SiO2 (amorphous, densified), one H2 molecule, at one supercell's bottleneck, ringed by 6 Si and 6 O atoms and centred 1.82 Å from the nearest atom of the empty host, with a closest H–O contact of 2.25 Å; transition-state theory on r²SCAN+rVV10 (remark: not checked against measurements; the glass is a bond-switching model; uncertain by an order of magnitude or more; a real film may be far more permeable); cell-specific log10 permeability (mol/(m s Pa), dilute gas, T = 25 °C) -27.0; cell-specific log10 permeability (mol/(m s Pa), dilute gas, T = 200 °C) -22.0; cell-specific log10 permeability (mol/(m s Pa), dilute gas, T = 400 °C) -19.4; cell-specific log10 permeability (mol/(m s Pa), dilute gas, T = 900 °C) -16.7